Calculated properties

InBiO2 (space group P63/mmc), (10-10) surface, 14.5 Å film by HISS (remark: doubtful: it includes the strain energy of another functional's geometry) => surface energy 0.7 J m⁻²
Ca2RhIn3 intermetallic (space group R-3m), neutral In_Rh center, 24-atom supercell by DFT (PBEsol) => N(E) within ~0.4 eV of EF 0.492 states/eV per atom